Simulation summary

| Formula | Symmetry | Theory | Remark | Energy of mixing from In4GaSb5 and In4GaAs5 in the Imm2 structure [meV/atom] |
|---|---|---|---|---|
| In4GaSbAs4 | Imm2 | DFT (PBE) | doubtful: it includes the strain energy of another functional's geometry | 1.948 |